Calculated properties

DFT (PBE) predicts that the (110) surface of TiWGe2Si2 (F222) (8.2 Å film) (remark: doubtful: it includes the strain energy of another functional's geometry) has a surface energy γ of 1.8 J/m2.
SevenNet-0 (machine-learned potential) gives the (11-20) surface plane of Zn2STe (R3m) (8.1 Å film) a surface energy γ of 0.2 J/m2.
DFT (PBE) predicts that the (100) surface of MgTa2O6 (P42/mnm) (9.5 Å film) has a surface energy γ of 1.0 J/m2.
DFT (PBE) gives the (11-20) surface plane of NiFe (P-6m2) (3.7 Å film) a surface energy γ of 2.6 J/m2.
SevenNet-l3i5 (machine-learned potential) predicts that the (11-20) surface of akimotoite (MgSiO3) (R-3) (7.1 Å film) has a surface energy γ of 1.3 J/m2.
DFT (PBE) gives the (10-10) surface plane of Na2MgSn (P6_3/mmc) (8.7 Å film) a surface energy γ of 0.7 J/m2.
DFT (PBEsol) predicts that the (0001) surface plane of beta-Si3N4 (4.4 Å film) has a surface energy γ of 3.0 J/m2. When Si3N4 (phase not stated) is measured, the mean surface energy is 1.8 J/m² (powder, clean, not oxidised).
PET-OMat-S (machine-learned potential) gives the (010) surface of TaNbBi2 (Imm2) (5.8 Å film) a surface energy γ of 0.7 J/m2.